Computed values

amorphous InGaZnO4 (a-InGaZnO4), O atom (neighbours Ga at 1.86 Å (which has 4 O), Zn at 1.92 Å (4 O), In at 2.15 Å (5 O), Zn at 2.38 Å (5 O)), defect-free quenched configuration #7, spectral broadening 1 eV, measured ZnO peak used as the energy calibration standard by LAK with a full core hole on r2SCAN geometries (remark: such values missed their lab check; a learned potential made the glass) → onset of the O K-edge absorption (where the cross-section reaches 0.25 Mb) 532.32 eV, centroid of the O K-edge absorption (over 528 to 548 eV) 538.31 eV, peak energy of the O K-edge absorption (1st of 3 peaks) 535.0 eV, peak energy of the O K-edge absorption (2nd of 3 peaks) 537.3 eV, peak energy of the O K-edge absorption (3rd of 3 peaks) 540.9 eV